crystal  system  functional  remark  result
amine-functionalized monoclinic HfO2(001) bearing 3.8 bridging NH2 and 3.8 bridging OH groups per square nanometer  reaction [C4H9S]* + HfCl4 → Cl* + [C4H9S]HfCl3 at a full inhibitor layer of butanethiol (bound by BuSH + NH2* → C4H9S* + NH3; 3.8 per nm²), 1.06 nm² supercell, gas pressure 10 Pa  transition-state theory on r2SCAN+rVV10  not checked against measurements; from a constrained structure, not a true saddle; in the adsorbed product the ligand only bridges to the surface; the constraint may raise the top; the slab has a lower form; with estimated vibrations  log10 of the net rate per site in s⁻¹ at 150 °C, ignoring competing reactions -9.7; log10 of the net rate per site in s⁻¹ at 250 °C, ignoring competing reactions -8.0; log10 of the net rate per site in s⁻¹ at 350 °C, ignoring competing reactions -6.9
bare Cu(111)  reaction Ru(EtCp)2 → C14H17Ru* + H* (by C-H scission; Ru(EtCp)2 = bis(ethylcyclopentadienyl)ruthenium) at a full inhibitor layer of 1-hexene (bound by BuCHCH2 → C6H11* + ½ H2; 2.7 per nm²), less one molecule per cell,, 1.48 nm² cell, gas at 10 Pa  transition-state theory on r2SCAN+rVV10  not checked against measurements; an unconfirmed saddle; with estimated vibrations  Arrhenius E_a of the reaction from the adsorbed state at 250 °C 1.11 eV; log10 of the frequency factor for reaction of the adsorbed molecule in s⁻¹ at 250 °C 13.9; log10(k/s⁻¹) from the adsorbed state at 250 °C 3.2; common logarithm of the rate coefficient for the reverse process (per second) at 250 °C 3.5; log10 of the reaction probability per impingement at T = 250 °C -4.2
β-Si3N4(0001) surface terminated with 6.0 OH nm⁻² and 6.0 NH nm⁻²  reaction N-H* + Mo(PhEt)2 → N-Mo(PhEt)(PhEt·H)* (Mo(PhEt)2 = bis(ethylbenzene)molybdenum), lateral cell area: 1.50 nm²  rev-vdW-DF2//r2SCAN+rVV10  r2SCAN+rVV10 missed its lab check on barriers; a lower path may exist; a structure isn't fully relaxed; its electronic state is in doubt; the slab has a lower form  transition-state energy relative to the adsorbed state 4.95 eV; ΔE‡ relative to the separated reactants 4.15 eV
OH-terminated a-MoO3 (4.1 OH/nm²) as a model for molybdenum native oxide  reaction C4H9S* + H2O → BuSH + OH* at a full inhibitor layer of butanethiol (bound by BuSH + OH* → C4H9S* + H2O; 4.1 per nm²), lateral cell area: 1.46 nm²  r2SCAN+rVV10  this method missed its lab check on layers' densities and losses; from a constrained structure, not a true saddle; one patch of a glass that a learned potential made  transition-state energy relative to the adsorbed state 1.48 eV; ΔE‡ relative to the separated reactants 0.81 eV
hexagonal La2O3(0001) surface with a hydroxyl density of 10.0 OH/nm²  reaction O-H* + HfCl4 → O-HfCl3* + HCl at a full inhibitor layer of butanethiol (bound by BuSH + OH* → C4H9S* + H2O; 5.8 per nm²), 1.20 nm² supercell, gas pressure 10 Pa  transition-state theory on ωB97M-V//r2SCAN+rVV10  not checked against measurements; a higher saddle may lie on the way; from a constrained structure, not a true saddle; other bonds change too; the slab has a lower form; the surface has many forms, and lower ones may exist; with estimated vibrations  log10 of the net rate per site in s⁻¹ at 150 °C, ignoring competing reactions -18.9; log10 of the net rate per site in s⁻¹ at 250 °C, ignoring competing reactions -15.4; log10 of the net rate per site in s⁻¹ at 350 °C, ignoring competing reactions -13.0
wurtzite CoO(0001) with 5.7 bridging OH per nm² (a model of cobalt's native oxide), carrying the product of Ru(EtCp)2 → C14H17Ru* + H* (by C-H scission, and then H2O leaves to the gas, taking the surface's OH with it)  reaction Ru(EtCp)(C7H8)* + H2 → RuH(C7H8)* + EtCpH, lateral cell area: 1.40 nm²  optB88-vdW//r2SCAN+rVV10  not checked against measurements; the precursor's own reaction is doubtful; this method nearly closes the oxide's gap  ΔE_rxn (separated reactants → adsorbed products) 0.98 eV; ΔE_rxn (separated reactants → separated products, surface annealed) 1.21 eV
Si(100)-2×1:Cl, with a single Cl on every dimer atom  reaction Cl* + Hf(NEtMe)4 → NEtMe* + HfCl(NEtMe)3 (Hf(NEtMe)4 = tetrakis(ethylmethylamido)hafnium), lateral cell area: 1.18 nm²  r2SCAN+rVV10  this method missed its lab check on barriers; a lower path may exist; an electron probably moves on adsorption; crowded by its periodic images  transition-state energy relative to the adsorbed state 1.35 eV
bare TiN(100)  W(CO)6 adsorbed on a full inhibitor layer of aniline (bound by aniline → C6H6N* + ½ H2; 4.5 per nm²), 1.78 nm² cell  rev-vdW-DF2//r2SCAN+rVV10  not checked against measurements; its electronic state is in doubt  energy change on adsorption of the intact molecule (negative if bound) -0.24 eV
a-SiO2 with an OH site density of 4.1 sites/nm²  reaction [C7H5O2]* + HfCl4 → Cl* + [C7H5O2]HfCl3 at a full inhibitor layer of benzoic acid (bound by PhCOOH + OH* → C7H5O2* + H2O; 3.4 per nm²), 1.45 nm² supercell, gas pressure 10 Pa  transition-state theory on HSE06-D3(BJ)//r2SCAN+rVV10  not checked against measurements; one patch of a glass that a learned potential made; the slab has a lower form; with estimated vibrations  Arrhenius-form activation energy for release of the gaseous product from the surface at 250 °C 0.88 eV; log10 of the first-order rate constant for desorption of the gaseous product in s⁻¹ at 250 °C 11.1
hydroxylated rutile SnO2(110), with 4.7 terminal OH and 4.7 bridging OH per nm²  reaction O-[C3H9Si]* + MoCl5 → O-MoCl4* + [C3H9Si]Cl at a full inhibitor layer of (dimethylamino)trimethylsilane (bound by SiMe3(NMe2) + H* → SiC3H9* + C2H7N; 2.3 per nm²), 1.29 nm² cell, gas at 10 Pa  transition-state theory on r2SCAN+rVV10  not checked against measurements; from a constrained structure, not a true saddle; sensitive to the slab's thickness; the final products' energy is unknown; with estimated vibrations  log10 of the net rate per site in s⁻¹ at 250 °C, ignoring competing reactions -24.5; log10 of the net rate per site in s⁻¹ at 400 °C, ignoring competing reactions -19.1; log10 of the net rate per site in s⁻¹ at 550 °C, ignoring competing reactions -15.7
a-Al2O3 with an OH site density of 7.2 sites/nm²  MoO2Cl2 adsorbed on a full inhibitor layer of octylphosphonic acid (bound by OctPO3H2 → OctPO3H2*; 4.5 per nm²), lateral cell area: 1.11 nm²  r2SCAN+rVV10  not checked against measurements; one patch of a glass that a learned potential made; the reference layer relaxed to a lower form; the slab has a lower form  energy change on adsorption of the intact molecule (negative if bound) -0.44 eV
Mo(110) with a (2×1) array of threefold-coordinated O adatoms at a coverage of 0.5 ML  reaction Ru(tmm)(CO)3 → Ru(CO)3* + tmm* (Ru(tmm)(CO)3 = tricarbonyl(trimethylenemethane)ruthenium), lateral cell area: 1.12 nm²  r2SCAN+rVV10  not checked against measurements  reaction energy from the separated reactants to the adsorbed products, with the surface annealed -1.24 eV
a-Ta2O5 with an OH site density of 4.7 sites/nm²  reaction O-H* + MoCl5 → O-MoCl4* + HCl at a full inhibitor layer of trimethoxy(propyl)silane (bound by Si(nPr)(OMe)3 + H* → SiC5H13O2* + CH4O; 1.6 per nm²), 1.27 nm² supercell, gas pressure 10 Pa  transition-state theory on r2SCAN+rVV10  not checked against measurements; one patch of a glass that a learned potential made; the slab has a lower form; with estimated vibrations  Arrhenius E_a of the reaction from the adsorbed state at 400 °C 1.26 eV; log10 of the frequency factor for reaction of the adsorbed molecule in s⁻¹ at 400 °C 13.2; log10(k/s⁻¹) from the adsorbed state at 400 °C 3.8; log10 of the reaction probability per impingement at T = 400 °C -5.2
disordered RuO2 layer on Ru(0001), with 3.8 OH per nm² (a model of ruthenium's native oxide), carrying the product of MoCl5 → MoCl4* + Cl*  reaction MoCl4* + H2 → MoHCl3* + HCl, lateral cell area: 1.57 nm²  optB88-vdW//r2SCAN+rVV10  not checked against measurements; a lower path may exist; a structure isn't fully relaxed; its electronic state is in doubt; one patch of a glass that a learned potential made; the precursor's own reaction is doubtful  transition-state energy relative to the adsorbed state 1.13 eV; ΔE‡ relative to the separated reactants 1.06 eV
ruthenium (0001) surface with an ordered (2×2) oxygen adlayer in hcp hollows at 1/4 monolayer coverage  reaction HfCl4 → HfCl3* + Cl* at a full inhibitor layer of (dimethylamino)trimethylsilane (bound by SiMe3(NMe2) → SiC3H9* + C2H6N*; 1.1 per nm²), lateral cell area: 1.76 nm²  rev-vdW-DF2//r2SCAN+rVV10  not checked against measurements  ΔE‡ relative to the separated reactants -1.54 eV; transition-state energy relative to the adsorbed state 0.26 eV; inhibitor-induced shift in transition-state energy (inhibited minus uninhibited surface, each at its best site) 0.36 eV; ΔE_rxn (separated reactants → adsorbed products) -1.58 eV
hydroxylated m-ZrO2(-111) with 4.5 × 10¹⁴ bridging OH/cm²  (1,3-cyclohexadiene)(p-cymene)ruthenium adsorbed, lateral cell area: 1.33 nm²  r2SCAN+rVV10  -  shift in the slab cell's dipole moment caused by adsorption (positive end towards vacuum counted as positive) 0.42 e Å; ZPE correction to the adsorption energy 0.04 eV; entropy change upon adsorption within the harmonic approximation, T = 250 °C, p = 1 bar -208 J/(mol K)
clean Pt(111) surface  MoO2Cl2 adsorbed on a full inhibitor layer of pyridine (bound by pyridine → C5H4N* + ½ H2; 4.2 per nm²), 1.67 nm² supercell, gas pressure 10 Pa  transition-state theory on r2SCAN+rVV10  not checked against measurements; the adsorbed precursor is ionized, so this holds only at about one per cell; with estimated vibrations  log10 of the equilibrium fractional coverage by the intact molecule at 400 °C, ignoring reactions -6.1
clean W(110) surface  Si2Cl6 adsorbed on a full inhibitor layer of butanethiol (bound by BuSH → C4H9S* + ½ H2; 6.1 per nm²), lateral cell area: 1.48 nm²  optB88-vdW//r2SCAN+rVV10  not checked against measurements  energy change on adsorption of the intact molecule (negative if bound) -0.49 eV
amorphous TiO2 with 4.1 OH per nm², carrying the product of O-H* + Ru(chd)(CO)3 → O-Ru(CO)3(chd·H)*  reaction Ru(CO)3(chd·H)* + H2 → RuH(CO)3(chd·H)* + H* (with that H on an atom that held the fragment), lateral cell area: 1.46 nm²  optB88-vdW//r2SCAN+rVV10  not checked against measurements; one patch of a glass that a learned potential made  ΔE_rxn (separated reactants → adsorbed products) 0.24 eV
NH2/OH/NH-terminated amorphous Si2N2O (1.7, 3.4 and 3.4 groups/nm², respectively)  reaction N-H* + Hf(OtBu)4 → N-Hf(OtBu)3* + tBuOH (Hf(OtBu)4 = tetrakis(tert-butoxo)hafnium), 1.18 nm² supercell, gas pressure 10 Pa  transition-state theory on ωB97M-V//r2SCAN+rVV10  r2SCAN+rVV10 missed its lab check on sticking probabilities; a lower, reacted state exists; crowded by its periodic images; its edge-sharing tetrahedra may be unusually reactive; one patch of a glass that a learned potential made; the slab has a lower form; with estimated vibrations  log10(k/s⁻¹) from the adsorbed state at 250 °C 5.8
OH-covered Cu2O(100) (5.6 bridging OH per nm²), a model for native Cu oxide  reaction O-H* + MoO2(acac)2 → O-MoO(OH)(acac)2* (MoO2(acac)2 = bis(acetylacetonato)dioxomolybdenum), 1.43 nm² supercell, gas pressure 10 Pa  transition-state theory on optB88-vdW//r2SCAN+rVV10  r2SCAN+rVV10 missed its lab check on sticking probabilities; a higher saddle may lie on the way; an unconfirmed saddle; crowded by its periodic images; from a constrained structure, not a true saddle; with estimated vibrations  log10(k/s⁻¹) from the adsorbed state at 250 °C 2.6
OH-functionalized 4H-SiC(0001) with one group on each top-layer Si atom  (cyclopentadienyl)tris(dimethylamido)hafnium adsorbed, 0.98 nm² supercell, gas pressure 10 Pa  transition-state theory on optB88-vdW//r2SCAN+rVV10  not checked against measurements; on the hexagonally stacked one of this polytype's two terraces  log10 of the equilibrium fractional coverage by the intact molecule at 250 °C, ignoring reactions -6.7
bare cubic TaN(100), distorted  reaction [C4H9O3P]H* + MoCl5 → [C4H9O3P]MoCl4* + HCl at a full inhibitor layer of butylphosphonic acid (bound by BuPO3H2 → PC4H10O3* + ½ H2; 5.2 per nm²), 1.54 nm² cell  optB88-vdW//r2SCAN+rVV10  not checked against measurements; its electronic state is in doubt; the adsorbed precursor is ionized, so this holds only at about one per cell; the ideal slab's distortion is peculiar to this cell  transition-state energy relative to the adsorbed state 2.93 eV
amorphous WO3 with 4.1 OH per nm² (a model of tungsten's native oxide), carrying the product of O-H* + Ru(cymene)(chd) → O-Ru(chd)(cymene·H)*  reaction Ru(chd)(cymene·H)* + H2 → Ru(cymene·H)(H2)* + chd, 1.46 nm² supercell, gas pressure 10 Pa  transition-state theory on optB88-vdW//r2SCAN+rVV10  not checked against measurements; a higher saddle may lie on the way; a lower path may exist; an unconfirmed saddle; from a constrained structure, not a true saddle; one patch of a glass that a learned potential made; with estimated vibrations  log10(k/s⁻¹) from the adsorbed state at 250 °C 0.3